{"formula": "orthorhombic Ba2Ge3Si", "sg": "Pnma", "xc": "r²SCAN+rVV10", "ΔH_f [eV/atom]": -0.59}
{"formula": "MgRu30Zn4Si", "sg": "P-1", "xc": "r2SCAN", "ΔH_f [eV/atom]": 0.00}
{"formula": "triclinic Zn5Rb22As10O", "sg": "P-1", "xc": "r²SCAN+rVV10", "bulk modulus B [GPa]": 15}
{"formula": "Ba2BiInO6", "sg": "Fm-3m", "xc": "r²SCANh", "magnetization M [μB per atom]": 0.00}